Computed values

Formula, Space group, Theory, Lowest optical phonon at the zone centre (negative if imaginary) [cm⁻¹]
Rb3BAs2, "C2/c, monoclinic", HSE, 41.27